DFT results

## amorphous indium gallium zinc oxide with an atomic ratio of In:Ga:Zn = 2:3:1, Zn atom (bonded to 5 O; to 4 O without the defect; 3.43 Å from the defect) at an O vacancy with one H 2.9 Å away (charge -1; as H on metal; the missing O was bonded to 2 In and 2 Ga; the metals nearest to the vacant site are Zn at 0.9 Å, In at 2.2 Å, In at 2.4 Å, Ga at 2.6 Å and Zn at 3.4 Å)
HSE06 on r2SCAN geometries results
remark: such values missed their lab check; a learned potential made the glass; metals trap two of the electrons, and in HSE06 such forms are almost never as stable as charge +1
quadrupole coupling C_Q of ⁶⁷Zn: -24.2 MHz

## a-InZnO (In:Zn = 1:3), Zn atom (bonded to 4 O; to 5 O without the defect; 2.14 Å from the defect) at an O vacancy holding one H (charge -1; as H on metal; the missing O was bonded to 1 In and 3 Zn; nearest metals Zn at 1.3 Å, In at 2.0 Å, Zn at 2.1 Å, Zn at 2.3 Å and Zn at 3.1 Å)
LAK on r2SCAN geometries results
remark: such values missed their lab check; a learned potential made the glass; it may ionize in a larger cell; metals trap two of the electrons, and in HSE06 such forms are almost never as stable as charge +1; the sign means little, as η is near 1
quadrupole coupling C_Q of ⁶⁷Zn: 9.3 MHz

## amorphous indium gallium zinc oxide with an atomic ratio of In:Ga:Zn = 5:1:6, Zn atom (bonded to 4 O; 3.10 Å from the defect) at an O vacancy (charge +2; the missing O was bonded to 1 In, 1 Ga and 2 Zn; nearest metals Zn at 1.9 Å, Zn at 2.2 Å, Ga at 2.4 Å, In at 2.6 Å and Zn at 3.1 Å)
DFT (r2SCAN) results
remark: such values missed their lab check; a learned potential made the glass
quadrupole coupling C_Q of ⁶⁷Zn: 15.4 MHz
field-gradient asymmetry η: 0.87

## amorphous indium gallium zinc oxide with an atomic ratio of In:Ga:Zn = 3:1:2, Zn atom (bonded to 6 O; 3.86 Å from the defect) at an O vacancy (charge 0; the missing O was bonded to 3 In; nearest metals In at 1.9 Å, In at 1.9 Å, In at 2.3 Å, Zn at 3.5 Å and Zn at 3.5 Å)
DFT (r2SCAN) results
remark: such values missed their lab check; a learned potential made the glass
quadrupole coupling C_Q of ⁶⁷Zn: 14.9 MHz
field-gradient asymmetry η: 0.21

## amorphous indium gallium zinc oxide with an atomic ratio of In:Ga:Zn = 3:1:1, Zn atom (neighbours O at 1.89, 1.95 and 1.99 Å; H at 1.76 Å; nearest metal Zn at 2.77 Å; 1.76 Å from the defect) at an O vacancy with one H 3.6 Å away (charge -1; as H on metal; the missing O was bonded to 2 In and 1 Zn; the metals nearest to the vacant site are In at 1.6 Å, In at 2.1 Å, In at 2.2 Å, Zn at 2.6 Å and Zn at 3.1 Å)
HSE06 on r2SCAN geometries results
remark: such values missed their lab check; a learned potential made the glass; it may ionize in a larger cell; metals trap two of the electrons, and in HSE06 such forms are almost never as stable as charge +1
quadrupole coupling C_Q of ⁶⁷Zn: -25.3 MHz
field-gradient asymmetry η: 0.79

## amorphous Ga-Zn oxide (Ga:Zn = 5:1), Zn atom (bonded to 5 O; 3.95 Å from the defect) at interstitial H (charge +1; as a hydroxyl; nearest metals Ga at 2.3 Å, Ga at 2.4 Å, Ga at 2.7 Å, Ga at 2.9 Å and Ga at 3.0 Å)
DFT (r2SCAN) results
remark: such values missed their lab check; a learned potential made the glass
quadrupole coupling C_Q of ⁶⁷Zn: 15.5 MHz
field-gradient asymmetry η: 0.45

## a-GaZnO (Ga:Zn = 1:1), Zn atom (bonded to 4 O; 3.01 Å from the defect) at an O vacancy holding two H (charge 0; as two H on metals; the missing O was bonded to 2 Ga and 1 Zn; nearest metals Ga at 1.7 Å, Ga at 2.0 Å, Zn at 2.4 Å, Zn at 3.0 Å and Zn at 3.3 Å)
HSE06 on r2SCAN geometries results
remark: such values missed their lab check; a learned potential made the glass
quadrupole coupling C_Q of ⁶⁷Zn: 19.6 MHz

## amorphous indium gallium zinc oxide with an atomic ratio of In:Ga:Zn = 2:1:3, Zn atom (bonded to 4 O at 1.93 to 2.16 Å) (the higher in coupling of 2 such), pristine structure from quench run 6
LAK on r2SCAN geometries results
remark: such values missed their lab check; a learned potential made the glass
quadrupole coupling C_Q of ⁶⁷Zn: 22.5 MHz

## a-GaZnO (Ga:Zn = 2:1), Zn atom (bonded to 4 O; to 5 O without the defect; 2.34 Å from the defect) at an O vacancy (charge 0; the missing O was bonded to 2 Ga and 1 Zn; nearest metals Ga at 1.4 Å, Ga at 1.7 Å, Zn at 2.3 Å, Ga at 3.1 Å and Ga at 3.1 Å)
LAK on r2SCAN geometries results
remark: such values missed their lab check; a learned potential made the glass
quadrupole coupling C_Q of ⁶⁷Zn: 20.6 MHz

## amorphous In-Ga-Zn oxide (In:Ga:Zn = 5:1:3), Zn atom (bonded to 3 O and 1 H; to 4 O without the defect; 1.73 Å from the defect) at an O vacancy holding two H (charge 0; as two H on metals; the missing O was bonded to 2 In and 2 Zn; nearest metals In at 2.1 Å, Zn at 2.3 Å, In at 2.4 Å, Zn at 2.6 Å and Zn at 3.7 Å)
DFT (r2SCAN) results
remark: such values missed their lab check; a learned potential made the glass
quadrupole coupling C_Q of ⁶⁷Zn: -36.3 MHz
field-gradient asymmetry η: 0.43

## amorphous In-Ga-Zn oxide (In:Ga:Zn = 3:2:1), Zn atom (bonded to 5 O and 1 H; to 5 O without the defect; 1.82 Å from the defect) at interstitial H (charge -1; as H on metal; nearest metals Zn at 1.7 Å, Zn at 1.8 Å, Ga at 3.1 Å, Zn at 3.1 Å and Ga at 3.2 Å)
DFT (r2SCAN) results
remark: such values missed their lab check; a learned potential made the glass; usually not the lowest form at this charge
quadrupole coupling C_Q of ⁶⁷Zn: 5.1 MHz
field-gradient asymmetry η: 0.18

## amorphous indium gallium zinc oxide with an atomic ratio of In:Ga:Zn = 2:1:2, Zn atom (bonded to 4 O; 3.54 Å from the defect) at an O vacancy holding one H (charge -1; as H on metal; the missing O was bonded to 1 In, 1 Ga and 1 Zn; nearest metals Ga at 1.8 Å, Zn at 1.9 Å, Zn at 2.5 Å, In at 2.7 Å and Ga at 3.6 Å)
LAK on r2SCAN geometries results
remark: such values missed their lab check; a learned potential made the glass; it may ionize in a larger cell; metals trap two of the electrons, and in HSE06 such forms are almost never as stable as charge +1
quadrupole coupling C_Q of ⁶⁷Zn: 26.1 MHz

## a-InZnO (In:Zn = 2:1), Zn atom (bonded to 4 O at 1.89 to 2.16 Å), pristine structure from quench run 6
LAK on r2SCAN geometries results
remark: such values missed their lab check; a learned potential made the glass
quadrupole coupling C_Q of ⁶⁷Zn: 24.1 MHz

## a-GaZnO (Ga:Zn = 1:2), Zn atom (bonded to 4 O at 1.89 to 2.03 Å), pristine structure from quench run 6
r2SCAN with semicore states results
remark: such values missed their lab check; a learned potential made the glass
quadrupole coupling C_Q of ⁶⁷Zn: 19.4 MHz

## a-InZnO (In:Zn = 1:5), Zn atom (bonded to 4 O; to 5 O without the defect; 2.47 Å from the defect) at interstitial H (charge -1; as a hydroxyl; nearest metals Zn at 2.3 Å, Zn at 2.3 Å, Zn at 2.5 Å, Zn at 2.5 Å and In at 2.6 Å)
HSE06 on r2SCAN geometries results
remark: such values missed their lab check; a learned potential made the glass; it may ionize in a larger cell; metals trap two of the electrons, and in HSE06 such forms are almost never as stable as charge +1
quadrupole coupling C_Q of ⁶⁷Zn: -26.0 MHz

## a-GaZnO (Ga:Zn = 1:5), Zn atom (bonded to 4 O; 2.38 Å from the defect) at interstitial H (charge -1; as a hydroxyl; nearest metals Zn at 2.4 Å, Zn at 2.5 Å, Zn at 2.5 Å, Zn at 2.6 Å and Ga at 2.8 Å)
LAK on r2SCAN geometries results
remark: such values missed their lab check; a learned potential made the glass; metals trap two of the electrons, and in HSE06 such forms are almost never as stable as charge +1; includes a lasting rearrangement of the glass; the sign means little, as η is near 1
quadrupole coupling C_Q of ⁶⁷Zn: -15.1 MHz